First-principles data

Formula; Symmetry; Case; Theory; Electron band mass [m_0]
boron nitride (BN); Fmm2, #42; uniaxially strained by +1.2% along [100]; GFN1-xTB (tight binding); 0.96